DFT results

| compound | case | theory | remark | O 1s binding energy (referenced to the vacuum level of the adsorbate-free surface, calibrated to one measured line) [eV] | ΔBE(O 1s) vs. the substrate peak [eV] |
|---|---|---|---|---|---|
| amorphous SiO2 with a surface OH density of 4.1 nm⁻² | surface O atom (bonded to Si, and to Zr of the adsorbate; 0.5 Å below the adsorbate-free surface's top heavy atom; one of 3 alike) beside the adsorbed product of the step O-H* + (O)2ZrCl2* → (O)3ZrCl* + HCl (earlier: ZrCl4 binds at O-H and loses Cl as HCl, then the grafted group loses Cl as HCl to another O-H), coverage 0.69 per nm² | HSE06 ΔSCF on r2SCAN+rVV10 geometries | its lab check passed, but had no case like this; one small patch, and a learned potential made the glass; the surface is metastable, as it has a lower form; the product may have lower forms | 537.31 | -0.86 |